Simulation summary

unsupported (111) nanosheet comprising 5 cationic layers of m-ZrO$_2$ (P21/c), 6 H$_2$O(ads) per side per cell, cell area 49 Å²; one-shot HSE06 on r2SCAN+rVV10 orbitals and geometries (remark: not checked against measurements; some molecules are loosely bound and turn easily; sensitive to the arrangement of H; the k-mesh can miss a band edge); IP (average of both sides) 6.95 eV; electron affinity χ (two-surface average) 1.40 eV; calculated bandgap (counting any surface states) 5.6 eV
a free-standing (001) film of 5 cation layers cut from tetragonal (P42/nmc) HfO2, indexed on a 3.6 × 3.6 × 5.2 Å cell, bare; one-shot HSE06 on r2SCAN+rVV10 orbitals and geometries (remark: not checked against measurements; it may have no barrier to the lower form; only metastable; the k-mesh can miss a band edge); IP (average of both sides) 8.46 eV; electron affinity χ (two-surface average) 2.99 eV; calculated bandgap (counting any surface states) 5.5 eV
polar o-phase (Pca21) Hf$_{0.5}$Zr$_{0.5}$O$_2$ (101) film with 4 layers of metal ions and vacuum on both sides, polarization along the c axis, alternating Hf/Zr layers, bare surfaces; HSE06 on r2SCAN+rVV10 geometries (remark: not checked against measurements; the k-mesh can miss a band edge); ionization potential of the positively poled surface 6.00 eV; ionisation potential at the negatively polarised face 7.00 eV; χ (P⁺ surface) 1.62 eV; P− surface electron affinity 2.63 eV; calculated bandgap (counting any surface states) 4.4 eV